- CuNiF6 in R-3, element: Ni: r2SCAN+U+V (U and V by linear response) highest r2SCAN+U+V on-site magnetic moment 1.24 μB
- In$_3$Sc$_7$N$_2$ in I4/mmm, element: Sc: r2SCAN+U+V (U and V by linear response) highest r2SCAN+U+V on-site magnetic moment 0.00 μB
- MnCuO$_2$ in C2/m, element: Mn: r2SCAN+U+V (U and V by linear response) highest r2SCAN+U+V on-site magnetic moment 3.51 μB
- marokite (Mn$_2$CaO$_4$), element: Mn: r2SCAN+U+V (U and V by linear response) highest r2SCAN+U+V on-site magnetic moment 3.40 μB
- NaSrVF6 in P212121, element: V: r2SCAN+U+V (U and V by linear response) highest r2SCAN+U+V on-site magnetic moment 1.53 μB